At the PBEsol ΔSCF on r2SCAN+rVV10 geometries level, a surface As atom (bonded to 3 Ga, and to Ti of the adsorbate; 0.3 Å below the adsorbate-free surface's top heavy atom) beside the adsorbed product of the step TiCl4 → TiCl3* + Cl* on bare GaAs(110) (coverage 0.74 per nm²) (remark: its lab check passed, but had no case like this; its calibration, in a metal, may not carry over; the product may have lower forms) shows a core-level As 3d5/2 binding energy (from the vacuum level of the adsorbate-free surface, calibrated to one measured line) of 45.96 eV.